Task: estimate the DFT-r2SCAN result for a (001) film of FeCoNi (about 11 Å thick (on the ordered crystal's own axes), with Al for the outermost Fe) (remark: doubtful).
Answer: density of states within about 0.2 eV of the Fermi level 0.844 states/eV per atom